| crystal | functional | Mo-L bond length in the reactant (L = leaving ligand, bound through N) [Å] | overall Wiberg-Mayer bond order between the leaving ligand and the rest of the complex | relaxed bond stiffness (inverse compliance) of the bond being cleaved [N/m] | net charge on the dissociating ligand in the undissociated reactant from Bader analysis [e] | non-ZPE-corrected dissociation energy to fragments in their unrelaxed geometries [kJ/mol] |
|---|---|---|---|---|---|---|
| gas-phase reaction Mo(EtCp)(CO)2(NO) → Mo(EtCp)(CO)2 + NO | PBE0-D3(BJ) | 1.801 | 1.50 | 520 | -0.49 | 364 |